Calculated properties

At the RPBE//r²SCAN+rVV10 level, the vacancy left by removing a top Cu atom (originally bonded to 3 Br) and 1 Br on CuBr (110) surface (1.78 nm² supercell) (remark: not checked against measurements; the whole slab distorted, so it may not be the real surface) shows a change in energy once the other metal atoms can change sites of -0.15 eV.